Computed values

Calculations on RaSnF6 (R-3) with HSE06 hybrid DFT yield a calculated minimum direct energy gap of 7.739 eV.
Calculations on AgAuN4Te2 (P-1) (uniaxial [010] strain of -0.75%) with HSE06+D3 yield a calculated minimum direct energy gap of 1.156 eV, a strain energy per atom of 0.165 meV/atom and a σ_uniaxial (tensile > 0) of -0.094 GPa.
With AM05, we obtain for YAgOS (R-3m) (keeping the YAgOSe lattice) a calculated minimum direct energy gap of 0.906 eV.
With N12-SX, we obtain for tetragonal perovskite PbTiO3 ([110], [001] shear strain component = +1.5%) a calculated minimum direct energy gap of 4.220 eV.